Simulation summary

Crystal  Symmetry  Case  Functional  Remark  Result
antifluorite diiridium phosphide(111) surface  -  d_slab = 16.1 Å  WC  doubtful: it includes the strain energy of another functional's geometry  surface energy 2.15 J/m2
L21 LuCu₂In  -  -  PBE+D3(BJ)  -  density of states within about 0.2 eV of the Fermi level 0.321 states/eV per atom; mean Fermi velocity 7.319 10⁵ m/s
antifluorite dilithium oxide  -  neutral vacancy on the lithium sublattice, supercell of 48 atoms, under lithium-rich conditions  optB88-vdW  -  formation energy 3.64 eV
Li2TaNbO6  R-3  (11-20) surface, 10.4 Å film  SevenNet-l3i5 (machine-learned potential)  doubtful: the cells may differ in a second way, such as a distortion that only some of them made, so their differences needn't come from the stated change  surface energy 0.81 J/m2
ordered RuGe₀.₅Si₀.₅(110) surface  P4/mmm, no. 123  d_slab = 4.2 Å  rVV10  doubtful: it includes the strain energy of another functional's geometry  surface energy 1.63 J/m2
ZnTi₄As₄Se(001) surface  I4/mmm, no. 139  d_slab = 10.1 Å  SevenNet-l3i5 (machine-learned potential)  -  surface energy 0.39 J/m2
CSi₃(112̄0) surface  R3m, no. 160  d_slab = 10.2 Å  DFT-PBEsol  -  surface energy 0.97 J/m2
orthorhombic ruthenium diboride(100) surface  -  d_slab = 4.3 Å  DFT (r2SCAN)  -  mean distance to the nearest neighbour 1.864 Å; distance between the film's outermost nuclei 2.689 Å; shortest distance between two atoms 1.711 Å
Zn₂CdHg₃Te₆  Cm, no. 8  -  Stillinger-Weber (force field)  -  bulk modulus 46 GPa
LaYO3  P3m1  Cd substituting for Y, 1 in 6  DFT-PBE  doubtful: a missing or small moment may come from starting with too little spin, or none  calculated widest gap near the Fermi level 3.849 eV
VFeBr₆  R3, no. 146  two-dimensional (2D) nanosheet, 2 layers thick  DFT (LDA)  not the ground state  calculated band gap 0.00 eV
tetragonal tungsten silicide(101) surface  -  d_slab = 12.0 Å  AM05  -  density of states within about 0.2 eV of the Fermi level 0.429 states/eV per atom
Hf₃ZrS₅Se₃  Pm, no. 6  two-dimensional (2D) nanosheet, 2 layers thick  r²SCAN+D3(BJ)  -  calculated smallest direct gap 1.099 eV
Y₂Sc₃N₅(110) surface  I4/mmm, no. 139  d_slab = 7.0 Å  DFT-PBEsol  -  electron affinity 3.14 eV
GaAlO₃  R32, no. 155  zinc dopant on an aluminum site, with 12.5% zinc  DFT (r2SCAN)  -  lattice constant a 4.903 Å; lattice constant c 13.28 Å; mean distance from the doped site to its 6 nearest neighbours 2.046 Å; change in volume per atom 1.317 %
TaWMo₂S₈  Cm, no. 8  two-dimensional (2D) nanosheet, 2 layers thick  rev-vdW-DF2  -  calculated band gap 0.00 eV
Nb₂CN  P4/mmm, no. 123  -  DFT-PBEsol  -  highest zone-centre vibration of the computed cell 602.3 cm⁻¹
FeCoTe2  Imm2  -  DFT-PBEsol  -  formation energy -0.05 eV/atom
niningerite (magnesium monosulfide)  -  (001) slab, d_slab = 13.1 Å  PET-OMAD-S (machine-learned potential)  -  surface energy 0.45 J/m2
RuCoIrNiSi₈  P2/m, no. 10  -  PET-OMat-S (machine-learned potential)  -  shear modulus (Hill average) 37.94 GPa; Young's modulus (Hill average) 105.5 GPa; highest zone-centre vibration of the computed cell 376.2 cm⁻¹; Poisson's ratio (Hill average) 0.390; longitudinal speed of sound in a polycrystal 5.854 km/s; transverse speed of sound in a polycrystal 2.482 km/s
ordered In₀.₂₅Ga₀.₇₅As(010) surface  Cm, no. 8  d_slab = 6.1 Å  DFT-PBEsol  -  ionization potential 5.30 eV
Ge₂BiSbTe₅  Cm, no. 8  -  DFT (r2SCAN)  -  volume 32.8 Å³/atom
VTiSi₄  C2/m, no. 12  -  PET-MAD-S 1.6 (machine-learned potential)  -  volume 13.4 Å³/atom
ordered Hf₀.₇₅Ti₀.₂₅Se₂  P2/m, no. 10  bromine dopant on a selenium site (site 3 of 4), on 1 of 16 sublattice sites  r²SCAN+rVV10  -  calculated gap between filled and empty levels 0.000 eV